DFT results

CdS (cadmium(II) sulfide) (#160), indium substituting for cadmium (InCd), (111)-oriented, in-plane biaxial strain of -0.75%, 1 of 16 sites doped by PBEsol => substitution energy 0.8 eV
In2GaAlN4 (#4), zinc substituting for gallium (ZnGa), substitution level 1/4 by LDA (remark: doubtful: it includes the strain energy of another functional's geometry) => substitution energy 2.4 eV
NaAlGe (#129), copper substituting for germanium (CuGe), substitution level 1/8 by PBE => substitution energy 0.8 eV
SnGeSi14 (#111), antimony substituting for silicon (SbSi) (site 5 of 5), substitution level 1/28 by MACE-MPA-0 (machine-learned potential) => substitution energy 0.4 eV